Computed values

[PBEsol on rescaled r2SCAN geometries] CoSi in P2_13, no. 198, unsupported (100) film with a thickness of 1.1 nm, made, 20 atomic layers, both faces Co/Si-terminated and cut 0.87 Å above the next Co/Si layer, with 5.2 Cl atoms/nm² adsorbed in an ordered layer on the top face (remark: functionals differ widely on its moments): electronic density of states D(E_F) per atom of the conducting material = 0.569 states/(eV atom)
[r2SCAN on PBEsol geometries] AlRu in Pm-3m, no. 221, random distribution of Sb on the Al sublattice, 25.0 per 100 lattice sites, or 50% of the Al sites: Fermi-level DOS per atom = 0.16 states/(eV atom)
[RPBE on rescaled r2SCAN geometries] NbAs in I41md, free-standing 1.13 nm thick (112) film, 10 atomic layers, unlike faces with the top one Nb-terminated, with 3.2 N atoms/nm² adsorbed in an ordered layer on the top face (remark: functionals differ widely on its moments): electronic density of states D(E_F) per atom of the conducting material = 0.539 states/(eV atom)
[DFT-PBEsol] Mo in Im-3m, no. 229, random distribution of In on the Mo sublattice, 12.0 per 100 lattice sites: Fermi-level DOS per atom = 0.60 states/(eV atom)